First-principles data

* cubic InPdLi₂ (space group F-43m): GGA-PBEsol calculated energy gap 0.00 eV
* orthorhombic CuTbPbSe₃ (space group Pnma): r²SCAN volume 24.4 A^3/atom
* tetragonal Al₃Os (space group P4₂/mnm): Boltzmann equation in the hybrid HSE06 relative weight of the Wigner coherence term in κ_lat at 300 K (BTE with the HSE06 hybrid functional) 1.68 %, max-to-min anisotropy ratio of the phonon thermal conductivity at 300 K from HSE06 BTE calculations 1.31, HSE06-BTE phonon thermal conductivity at 300 K, minimised over all directions 9.35 W/(m·K), average phonon broadening relative to mode frequency at 300 K from the BTE with the HSE06 hybrid functional 1.05 %, directionally averaged HSE06 κL at 300 K 11.28 W/(m·K)
* hexagonal GaInO₃, carriers: holes, level: amset, length: 16, thickness: 5, oxide: 1, gates: 2, supply: 0.7, off: -8: DEVSIM, from AMSET on r2SCAN's bands on-state current of the p-type transistor 274 μA/μm
* MgCd2O3 (space group P-3m1): HSE calculated smallest valence-to-conduction band separation at the same k-point 2.11 eV, calculated band gap including spin-orbit coupling 2.09 eV, mass density 6.97 g/cc, E_hull (compound itself excluded from the hull) 53 meV per atom
* rhombohedral lead(IV) sulfide (PbS₂) (space group R-3m): HSE calculated energy gap 0.84 eV
* CuGaSeS (space group Cc), temperature: 300, bands: hse06, carriers: electrons, doping: 19: perturbation theory (r2SCAN) electronic relative permittivity εel provided to AMSET 8.4
* tetragonal GaCuBr₄ (space group P-42c): r2SCAN+rVV10 calculated energy gap 1.99 eV